Computed values

According to PBE, PdNiSi (P-62m) has a lattice constant a of 6.156 Å, a lattice constant c of 3.502 Å, a density of 8.374 g/cm³, a mean distance to the nearest neighbour of 2.380 Å, a shortest distance from Si to its first shell of neighbours of 2.336 Å and a longest distance from Si to its first shell of neighbours of 2.569 Å. At the PBEsol level, Fe1 Mn1 Ni1 Pt1 (P4mm) (remark: without LO-TO splitting) shows a highest zone-center phonon frequency of 266 cm-1.